Calculated properties

At the HSE06 ΔSCF on r2SCAN+rVV10 geometries level, a C atom (in C2H5O; bonded to 2 H, O and C) of reacted MeCHO (turned into C2H5O (with H from the slab, on Si)) on H/Si(100)-(2×1) (1 ML, one H per dimer atom) (at a coverage of 0.85/nm²) (remark: other products may be lower) shows a core-level C 1s binding energy (from the vacuum level of the adsorbate-free surface, calibrated to one measured line) of 290.90 eV. According to HSE06 ΔSCF on r2SCAN+rVV10 geometries, a C atom (bonded to O and Cr; one of 6 alike) of gaseous hexacarbonylchromium (Cr(CO)6) (in the isolated-molecule limit) has a core-level C 1s binding energy (from the vacuum level, calibrated to one measured line) of 293.93 eV and a core-level C 1s binding-energy shift (relative to C bonded to 4 H in gaseous CH4) of 3.09 eV. At the PBEsol ΔSCF on r2SCAN+rVV10 geometries level, a C atom (bonded to 3 H and N; one of 6 alike) of gaseous tris(dimethylamino)(methyl)silane (SiMe(NMe2)3) (in the isolated-molecule limit) shows a core-level C 1s binding energy (from the vacuum level, calibrated to one measured line) of 291.03 eV and a core-level C 1s binding-energy shift (relative to C bonded to 4 H in gaseous CH4) of 0.19 eV. At the PBEsol ΔSCF on r2SCAN+rVV10 geometries level, a C atom (in C6H6N; bonded to H and 2 C, and to W of the surface; C-C 1.46 to 1.47 Å, C-surface W 2.18 Å; one of 3 alike) of the adsorbed product of the step aniline → NHPh* + H* (aniline dissociates at a bond to H) on clean W(110) (at a coverage of 0.88/nm²) (remark: its lab check passed, but had no case like this; the product may have lower forms) shows a core-level C 1s binding energy (from the Fermi level, calibrated to one measured line) of 284.07 eV.